Computed values

r2SCAN on HSE06 geometries predicts that interstitial W in wurtzite GaN (P63mc) (charge +3, spin 1/2, about Cs symmetry, nucleus: Ga with 4 N at 1.90 to 1.97 Å, 2.95 Å from the atom with the most spin, mean of 2 alike) (remark: the isotropic part lacks core polarization; in a test radical the isotropic part was over 25% off the all-electron value) has an isotropic ⁶⁹Ga hyperfine coupling a of 125 MHz and an axial ⁶⁹Ga hyperfine coupling b (A∥ = a + 2b) of 4.51 MHz.